First-principles data

* TaV2Ga [P4/mmm]: DFT-HSE06 elastic constant C33 303.7 GPa, elastic constant C44 81.08 GPa, Poisson's ratio (Hill average) 0.313
* Ti4Cu3 [No. 191]: DFT-r2SCAN elastic constant C33 209.7 GPa, elastic constant C44 54.76 GPa, Poisson's ratio (Hill average) 0.332, longitudinal speed of sound in a polycrystal 5.732 km/s, transverse speed of sound in a polycrystal 2.875 km/s, elastic Debye temperature 394.5 K